Calculated properties

1. O-substituted BP (F-43m, 1.56% O occupancy on the P site, 6.7×10²⁰ cm⁻³), neutral dopant in a 3m configuration, repeated periodically, cell clamped at the dopant-free r2SCAN lattice, SO coupling ignored: r2SCAN (remark: not checked against measurements) change in VBM energy due to doping, with the host atom cores as reference -0.057 eV, retained spectral weight at the valence band maximum (VBM) 88 %, proportion of the VBM wavefunction residing on O 1.0 %, valence band edge spin splitting (minority minus majority) 0.028 eV, CBM energy of the doped crystal relative to the pristine CBM, after alignment at the host cores -0.018 eV, remaining spectral weight at the bottom of the conduction band 61 %
2. cadmium telluride (CdTe), palladium-for-cadmium substitution, optimal growth conditions for doping, Pd at -0.45 eV and Cd at -0.74 eV on a chemical-potential scale where the pure elements are 0: r2SCAN+rVV10 with HSE06 band edges (remark: the defect may not keep this charge in a larger cell; not checked against measurements) charge-state +2 formation energy (E_F at the VB maximum) 1.85 eV
3. initially bare MgO(100), with O replaced by 2 F at 2.8 per nm², recoil ejection of MgF4 from the surface, kick along the outward normal to the group MgF4 as a whole with ligands that it shared with its neighbours, which has 4 F-Mg bonds to the surface and whose Mg is outermost, 1.41 nm² cell at 0 K: r2SCAN molecular dynamics (remark: not checked against measurements; the fragment may still share charge with the slab where its flight was stopped; the threshold for a recoil of one of its atoms alone could be quite different) minimum recoil kinetic energy needed to escape the surface 17.0 eV, recoil threshold in units of the frozen-atom removal energy 1.03
4. threefold-coordinated As with a dangling bond, bonded to one As, one Ga and one In, near the interface of Al₂O₃ on the As-terminated In₀.₅Ga₀.₅As(001) surface, 1.4 Å into the In0.5Ga0.5As from interface 2, the lower As-terminated (001) face of In0.5Ga0.5As against Al2O3, total charge 0, reaction: As-H + H2O → As-OH + H2: r2SCAN+rVV10 (remark: one path at one site in one model; an end point may not be fully relaxed; may include a change elsewhere in the stack; the path dips below its start; not checked against measurements) reaction energy 1.16 eV
5. V_O–Cl complex near the Si(001)/HfO₂ interface, a-HfO₂ region, 0.3 Å from interface 1 (top face of Si(001) facing HfO₂): HSE06 (remark: one site in one model) net spin moment of the cell at charge -1 0.00 μ_B, Cl–Hf bond length, the shortest bond of the Cl atom, in charge state -1 2.673 angstrom, intrinsic atomic orbital (IAO) partial charge of Cl in charge state -1 -0.40 e
6. formation of [Ga(C₂H₈N₂)₃]³⁺ from [Ga(C₂H₈N₂)₂(H₂O)₂]³⁺ and C₂H₈N₂ in aqueous solution with release of 2 H₂O, ligand, in any protonation state: ethylenediamine: ωB97M-V/C-PCM//B3LYP-D4 with no outer waters (remark: the same calculation in ωB97M-V/SMD missed its lab check) log10 of the complex formation constant at 25 °C 17.5
7. diamond (carbon), titanium substitutional, total spin moment of 1 μB in the +1 charge state and 0 μB in the 0 charge state: DD-r2SCAN (remark: such values missed their lab check) E_em^vert (e⁻ capture, initial q = +1) 5.12 eV, E_opt (vertical), hole photoionization to the valence band from charge +1 0.47 eV
8. iridium (Ir) [Fm3̄m], randomly distributed substitutional Ag on Ir sites, c = 12.0/100 per lattice site, no phonons, direction-averaged: r2SCAN + Kubo-Greenwood on PBEsol geometries residual (zero-temperature) resistivity 38.6 μΩ-cm, concentration-normalised residual resistivity of the defects 3.2 μΩ cm per % of sites
9. SiHCH₂CHCH₂* → CH₂CHCH₂* + SiH* on the Ni/Si-terminated NiSi(010) surface (b < a < c): harmonic transition-state theory on r2SCAN+rVV10//rev-vdW-DF2 (remark: the same calculation in rev-vdW-DF2 missed its lab check on barriers) log10 of the forward rate constant in s⁻¹ at 200 °C 2.7, log10 of the forward rate constant in s⁻¹ at 300 °C 4.5, log10 of the forward rate constant in s⁻¹ at 400 °C 5.8, log10 of the backward rate constant in site⁻¹ s⁻¹ at 300 °C and unit coverages 3.7
10. Ta(110) whose terrace holds 0.8 Br atoms per nm², etch step *Ta + *Br → TaBr(g) (the Ta is an adatom, and takes Br from the terrace), 1.23 nm² slab cell: r2SCAN+rVV10 (remark: not checked against measurements; the open-shell product is less sure) ΔE_rxn (to separated products) 7.32 eV
11. glassy HfF₄, ligand transfer F* + In(CH3)3 → CH3* + InF(CH3)2, which hands CH3 to a top Hf atom (originally bonded to 6 F), 1.39 nm² slab cell: r2SCAN+rVV10 (remark: not checked against measurements; one site of one small amorphous model) adsorption energy of the reactant in the initial state, negative when bound -1.27 eV, reaction energy ΔE = E(separated products) − E(separated reactants) 0.98 eV, reaction energy to the adsorbed products, referenced to the separated reactants, excluding desorption -1.39 eV, E_des of the gaseous product 2.37 eV
12. gaseous SbOBr, name: bromooxoantimony: binary-encounter-Bethe (BEB) theory on G0W0 levels//ωB97X-D3(BJ) (remark: this method missed its lab check) maximum total EI cross section 10.2 Å²
13. a free-standing (001) film of 6 cation layers cut from antipolar orthorhombic (Pbca) HfO2, indexed on a 10.0 × 5.2 × 5.0 Å cell, bare, doped with 2 Y for Hf and 1 O vacancy per 52 Å² cell, dopants in the outermost cation layer: r2SCAN+rVV10 (remark: not checked against measurements) average bond-vector change from doping in cation layer 1, counting from the doped side 0.40 angstrom, average bond-vector change from doping in cation layer 2, counting from the doped side 0.10 angstrom, average bond-vector change from doping in cation layer 3, counting from the doped side 0.03 angstrom, average bond-vector change from doping in cation layer 4, counting from the doped side 0.01 angstrom, average bond-vector change from doping in cation layer 5, counting from the doped side 0.00 angstrom, average bond-vector change from doping in cation layer 6, counting from the doped side 0.00 angstrom
14. aqueous conversion of [Sb(C4H4O6)(OH)4]⁻ (octahedral, singlet, ligand bound by 1 alcohol O and 1 carboxyl O, protonated at alcohol O and carboxyl O) to [Sb(C4H3O6)(OH)3]⁻ (octahedral, singlet, ligand bound by 1 alcohol O and 2 carboxyl O, protonated at alcohol O), balanced by liquid water; ligand, in any protonation state: L-tartrate: LC-ωPBE-D3(BJ)/SMD//B3LYP-D4 with no outer waters (remark: not checked against measurements) standard free energy change ΔG° at 25 °C -4.1 kJ/mol
15. gas-phase oxidative addition of CH₃CH₂I to Mo(CH₂CHCHCH₂)₂ to form Mo(CH₂CHCHCH₂)₂(C₂H₅)I: ωB97X-D3(BJ) Mo partial charge in the first reactant (Hirshfeld scheme) 0.45 e, reacting C-I bond distance in reactant 2 2.13 angstrom, Mayer bond order in reactant 2 of the C–I bond involved in the reaction 1.03, q_Hirshfeld(C) at the reaction site in reactant 2 -0.08 e
16. bulk fcc Cu without defects, mode I loading normal to (771) at 0 K, fixed cross-section, no shear, slip suppressed by the minimum cell size, tension positive: r2SCAN normal component of stress at 18% extension 20.2 GPa, normal component of stress at 21% extension 21.1 GPa, normal component of stress at 24% extension 21.7 GPa, normal component of stress at 27% extension 21.9 GPa, normal component of stress at 30% extension 21.9 GPa, normal component of stress at 30.75% extension 21.9 GPa
17. hydroxylated α-Al₂O₃(11̄02) surface, 4.1 terminal OH groups and 4.1 bridging OH groups per nm², ordered monolayer of the aminosilane C22H49NSi (O-H* + R-SiMe2(NMe2) → O-SiMe2R* + HNMe2, R = octadecyl), packing density 2.74 molecules/nm², 2 per supercell: optB88-vdW on rev-vdW-DF2 geometries (remark: not checked against measurements) ΔE_rxn per molecule (vs uncoated surface + gas, negative if favourable) -2.81 eV
18. Al-O bond breaking by aqueous HF/H₃O⁺ etchant in the Al(OH)₂(H₂O)-OSi(OH)₃ cluster model of Al silicate, 3 extra explicit H2O, [preassociated etchant] = 1 M, via initial coordination of the entering group to the metal: ωB97M-V/SMD//B3LYP-D4 (remark: this method missed its lab check; the metal has fewer neighbors than in many solids, so may react far more easily than its film; the metal may hold too few waters; ωB97M-V's barriers on metals are below measured ones; forms with a further bridge, which can be much lower, were left out) continuum solvation contribution to ΔG‡ at 25 °C -74.0 kJ/mol, ΔZPE‡ at 25 °C -0.6 kJ/mol, thermal correction to ΔH‡ at 25 °C (ZPE not included) -4.2 kJ/mol, entropic component of the activation free energy (−TΔS, 25 °C) 8.3 kJ/mol
19. amorphous indium-zinc oxide (1:5 In:Zn), O atom (neighbours Zn at 1.92 Å (which has 4 O), Zn at 1.98 Å (4 O), Zn at 2.01 Å (4 O), In at 2.25 Å (5 O)), quenched structure 1, no defects, broadening of 1 eV, energy axis shifted so the ZnO peak matches experiment: LAK with a full core hole on r2SCAN geometries (remark: not checked against measurements; a learned potential made the glass) X-ray absorption cross-section σ at O K-edge peak 1 of 2 0.83 Mb, σ_peak (O K-edge, 2nd of 2 peaks) 0.84 Mb
20. anatase TiO2 [I41/amd], Al on Ti's site next to F on O's site, charge +1, spin 1/2, about C1 symmetry, nucleus: F with 1 Al at 1.90 Å and 2 Ti at 2.12 to 2.29 Å, part of the defect, 2.6 Å from the atom with the most spin: PBEsol on HSE06 geometries (remark: a lower, rearranged state exists) net unpaired spin inside the atomic Voronoi polyhedron 0.013 electrons
21. tantalum hemicarbide (Ta₂C) [P3̄m1], lithium-for-tantalum substitution, rich limits from the elemental reference phases or the onset of spontaneous vacancy formation, neglecting secondary compound phases: PBEsol on r2SCAN geometries (remark: not checked against measurements) solution energy of Li under Ta-rich conditions, relative to bulk Li 3.12 eV, solution energy of Li under C-rich conditions, relative to bulk Li 2.12 eV
22. TS of the gas-phase oxygen-atom transfer RuH₂(PF₃)₃ + N₂O → RuH₂(O)(PF₃)₃ + N₂, along the singlet reaction coordinate: ωB97X-D3(BJ) unsigned imaginary frequency ν_i 739 cm^-1, Hirshfeld charge of the first reactant fragment 0.02 e
23. amorphous In-Ga-Zn oxide (In:Ga:Zn = 3:2:1), O atom (neighbours In at 2.03 Å (which has 5 O), In at 2.07 Å (6 O), In at 2.09 Å (5 O)), defect-free, quenched sample 1, 1 eV broadening, energy scale calibrated to ZnO's measured peak: r2SCAN with a full core hole (remark: not checked against measurements; a learned potential made the glass) X-ray absorption cross-section σ at O K-edge peak 1 of 3 0.81 Mb, σ_peak (O K-edge, 2nd of 3 peaks) 0.69 Mb, O K-edge absorption cross section at the 3rd of 3 peaks 0.67 Mb
24. the reaction RhCl(PF3)2* + Si* → Rh(PF3)2* + SiCl* on Rh(211) precovered with 4.5 Si per nm², 1.78 nm² cell: optB88-vdW//rev-vdW-DF2 (remark: the same calculation in rev-vdW-DF2 missed its lab check on clean surfaces' barriers; the clean surface was searched harder than the layer; the clean surface's cell may differ in width) transition-state destabilization relative to the clean surface, both energies referenced to the gas (positive = less stable) -0.06 eV
25. adsorbate-free Al(111), O atom (in C3NiO3; bonded to C; one of 3 alike) of the adsorbed product of the step Ni(CO)4 → Ni(CO)3* + CO*, surface coverage 0.91 nm⁻²: r2SCAN on r2SCAN+rVV10 geometries (remark: the product may have lower forms) O Bader charge (ground state) -1.15 e, atoms-in-molecules (AIM) charge on O with the core vacancy present and its charge counted -0.74 e, core-hole-induced increase in the adsorbate's Bader electron count (overestimates CT) 0.84
26. interstitial O near the interface of amorphous Al2O3 on amorphous In3GaZn2O8, 3.6 Å into the amorphous Al2O3 from interface 1, bonded to 1 Al + 1 In + 1 O at charge +1, bonded to 3 Al at charge -2: HSE06 (remark: one site in one model) net spin moment of the cell at charge 0 0.00 μ_B, shortest bond distance from the O atom, to a neighboring O, charge state 0 1.444 angstrom, intrinsic atomic orbital (IAO) partial charge of O in charge state 0 -0.44 e
27. InAlP2 [P-4m2], N on P's site: HSE06 (remark: a charge may not be stable) (0/−) CTL above the VBM 2.23 eV, (0/−) CTL below the CBM 0.04 eV
28. surface-hydroxylated m-HfO₂(1̄11) (2.3 OH_t and 2.3 OH_br per nm²), F atom (in F3S; bonded to S; F-S 1.59 Å; one of 2 alike) of reacted SF4 (split into F3S (on O) and F (on Hf)), surface coverage 0.76 nm⁻²: r2SCAN ΔSCF on r2SCAN+rVV10 geometries (remark: not checked against measurements; other products may be lower) ΔBE F 1s vs. gaseous SF₄ reference averaged over 4 F atoms bonded to S -1.54 eV, initial-state F 1s core-level shift vs. F bonded to S in gas-phase SF₄, averaged over 4 such atoms 0.07 eV, CLS_FS of F 1s with respect to F bonded to S in gaseous SF₄, a mean over 4 such atoms -1.61 eV
29. aqueous cleavage of the Si-N bond of Si(OPO(OH)2)(OH)2-NHSiH3 (a cluster model of nitride in phosphoric acid) by OH⁻ with N(CH3)4⁺, microsolvated by 3 additional H2O, c(preassociated etchant) = 1 mol/L, competing associative path, not the lowest path found: r2SCAN-D4/SMD//B3LYP-D4 (remark: this method missed its lab check; ωB97M-V's Si-N barriers are far below those from measured etch rates) maximum Gibbs energy rise from the reactants or any minimum to a later transition state at 25 °C 60.4 kJ/mol
30. the aqueous cleavage of the Si-N bond of SiF2-NH in the ring SiF2NH(SiH2NH)2 (a cluster model of silicon nitride) by water (helped by H3PO4), 3 further explicit waters, etchant at 1 mol/L, associative path: r2SCAN-D4/SMD//B3LYP-D4 (remark: this method missed its lab check) ΔG(separated reactants → reactant complex) at 25 °C 24.9 kJ/mol, free-energy difference at 25 °C (first intermediate, an adduct, minus separated reactants) 25.3 kJ/mol, TS2 free energy referenced to the free reactants (H-transfer step, T = 25 °C) 25.8 kJ/mol, relative Gibbs energy of the adduct INT2 (25 °C, separated reactants as zero) 7.3 kJ/mol, relative Gibbs energy of the third transition state (Si-O bond formation, 25 °C, separated reactants = 0) 36.1 kJ/mol, relative Gibbs energy of intermediate 3 (adduct, 25 °C, separated reactants = 0) 3.1 kJ/mol
31. clean β-Si₃N₄(101̄0) surface, C atom (in CH3Al; bonded to 3 H and Al) of reacted AlMe3 (split into CH3Al (on N) and 2 × CH3 (on Si)), surface coverage 0.76 nm⁻²: HSE06 ΔSCF on r2SCAN+rVV10 geometries (remark: not checked against measurements; other products may be lower) C 1s binding energy shift relative to C bonded to 3 H and Al in gas-phase trimethylaluminum 0.35 eV
32. amorphous indium-zinc oxide (2:1 In:Zn), O atom (bonded to 2 In and 2 Zn; to 3 In and 2 Zn without the defect; 3.00 Å from the defect) at an O vacancy holding one H (charge -1; as H on metal; the missing O was bonded to 3 In; nearest metals In at 1.7 Å, In at 2.3 Å, In at 2.5 Å, In at 3.0 Å and In at 3.0 Å): HSE06 on r2SCAN geometries (remark: such values missed their lab check; a learned potential made the glass; the structure isn't a minimum in HSE06; it may ionize in a larger cell; metals trap two of the electrons, and in HSE06 such forms are almost never as stable as charge +1) ¹⁷O quadrupolar coupling constant C_Q 4.64 MHz